Calculated properties

[PET-OMat-S (machine-learned potential)] zinc-blende GaSb [F-43m]: volume = 30.0 Å³/atom